crystal & space group & method & volume [Å³ per atom] \\
\hline
Ca2Re2O7 & Cmc21 & DFT-r2SCAN & 12.4 \\
orthorhombic AlNaCs2As2 & #72 & r²SCAN+rVV10 & 30.3 \\
orthorhombic Al2Ti3Si4 & #38 & DFT-r2SCAN & 14.7 \\
monoclinic Pt4SrP6 & #15 & DFT-r2SCAN & 17.4 \\
orthorhombic Pt35SiS36 & #25 & r²SCANh & 18.6 \\
cubic Sc3CuO6 & #206 & DFT-r2SCAN & 11.4 \\
orthorhombic Th2LaON3 & #62 & r²SCAN+rVV10 & 16.8 \\
SrIrO3 & Pnma & DFT-r2SCAN & 13.6 \\